DFT results

Compound, Symmetry, System, observed, Theory, Result
ZrTa3Pt2Ge4, #1, -, -, DFT-PBEsol, mean atomic volume 16.6 Å³/atom
RhPd4Zn5, #123, -, -, SCAN, electronic density of states near the Fermi level (within about 0.2 eV) 0.260 states/eV per atom
Mg2Ni2Ga3, #12, -, -, SevenNet-l3i5 (machine-learned potential), ΔHf -0.36 eV atom⁻¹
Sr2TiRuO6, #225, -, -, DFT-HSE06, calculated electronic band gap 0.00 eV
AlHf2NbO8, #119, -, -, DD-RSH-CAM, E_onset (α = 10 μm⁻¹) 6.731 eV; reflectance at 589 nm 10.25 %; n at 589 nm 1.942; imaginary part of the refractive index at 589 nm 0.000; n at 193 nm 2.389; imaginary part of the refractive index at 193 nm 0.073
Y2InC, #194, -, -, DFT-HSE06, ΔHf -0.53 eV atom⁻¹
chalcopyrite AgGaS2, I-42d, -, "a = 5.755, c = 10.28 Å (chalcopyrite, 298 K), density = 4.58 g/cm³", DFT-HSE06, length of lattice vector a 5.765 Å; length of lattice vector c 10.45 Å; crystallographic density Dx 4.622 g/cm³; mean nearest-neighbour (NN) spacing 2.359 Å; shortest Ga–neighbor distance in the first coordination shell 2.289 Å; largest Ga–ligand distance in the first coordination shell 2.289 Å
Mg2HgZnS4, Cm, -1.5% biaxial strain in the (010) plane, -, DFT-PBEsol, calculated lowest direct band-gap energy E_dir 1.430 eV